DFT results

PBE0-D3(BJ) gives the gas-phase reaction Hf(NHMe)4 → Hf(NHMe)3 + NHMe an initial-state Hf-N bond length for the ligand that is lost of 2.038 Å, a total Wiberg-Mayer bond index to the leaving ligand of 0.97, a reciprocal of the compliance constant of the bond that breaks of 297 N/m, a Bader charge of the leaving ligand in the reactant of -0.62 e and an electronic dissociation energy to unrelaxed fragments of 431 kJ mol⁻¹.

PBE0-D3(BJ) predicts that the gas-phase reaction Hf(NMe2)3(NC4H8) → Hf(NMe2)3 + NC4H8 (NC4H8: pyrrolidino) has an initial-state Hf-N bond length for the ligand that is lost of 2.039 Å, a total Wiberg-Mayer bond index to the leaving ligand of 0.94, a reciprocal of the compliance constant of the bond that breaks of 291 N/m, a Bader charge of the leaving ligand in the reactant of -0.62 e and an electronic dissociation energy to unrelaxed fragments of 409 kJ mol⁻¹.

PBE0-D3(BJ) gives the gas-phase reaction HfCl2(NMe2)2 → HfCl2(NMe2) + NMe2 an initial-state Hf-N bond length for the ligand that is lost of 1.991 Å, a total Wiberg-Mayer bond index to the leaving ligand of 1.05, a reciprocal of the compliance constant of the bond that breaks of 350 N/m, a Bader charge of the leaving ligand in the reactant of -0.52 e and an electronic dissociation energy to unrelaxed fragments of 416 kJ mol⁻¹.

PBE0-D3(BJ) predicts that the gas-phase reaction Hf(NMe2)(OMe)3 → Hf(OMe)3 + NMe2 has an initial-state Hf-N bond length for the ligand that is lost of 2.033 Å, a total Wiberg-Mayer bond index to the leaving ligand of 0.92, a reciprocal of the compliance constant of the bond that breaks of 309 N/m, a Bader charge of the leaving ligand in the reactant of -0.61 e and an electronic dissociation energy to unrelaxed fragments of 388 kJ mol⁻¹.

PBE0-D3(BJ) gives the gas-phase reaction Hf(OMe)4(py) → Hf(OMe)4 + pyridine (py: pyridine) an initial-state Hf-N bond length for the ligand that is lost of 2.445 Å, a total Wiberg-Mayer bond index to the leaving ligand of 0.28, a reciprocal of the compliance constant of the bond that breaks of 74 N/m, a Bader charge of the leaving ligand in the reactant of 0.06 e and an electronic dissociation energy to unrelaxed fragments of 109 kJ mol⁻¹.

PBE0-D3(BJ) gives the gas-phase reaction HfCl(NH2)3 → HfCl(NH2)2 + NH2 an initial-state Hf-N bond length for the ligand that is lost of 2.012 Å, a total Wiberg-Mayer bond index to the leaving ligand of 1.08, a reciprocal of the compliance constant of the bond that breaks of 335 N/m, a Bader charge of the leaving ligand in the reactant of -0.60 e and an electronic dissociation energy to unrelaxed fragments of 469 kJ mol⁻¹.

PBE0-D3(BJ) gives the gas-phase reaction Hf(MeCp)(NEt2)3 → Hf(MeCp)(NEt2)2 + NEt2 an initial-state Hf-N bond length for the ligand that is lost of 2.063 Å, a total Wiberg-Mayer bond index to the leaving ligand of 0.92, a reciprocal of the compliance constant of the bond that breaks of 274 N/m, a Bader charge of the leaving ligand in the reactant of -0.62 e and an electronic dissociation energy to unrelaxed fragments of 404 kJ mol⁻¹.

PBE0-D3(BJ) predicts that the gas-phase reaction HfI(NMe2)3 → HfI(NMe2)2 + NMe2 has an initial-state Hf-N bond length for the ligand that is lost of 2.004 Å, a total Wiberg-Mayer bond index to the leaving ligand of 1.05, a reciprocal of the compliance constant of the bond that breaks of 334 N/m, a Bader charge of the leaving ligand in the reactant of -0.56 e and an electronic dissociation energy to unrelaxed fragments of 425 kJ mol⁻¹.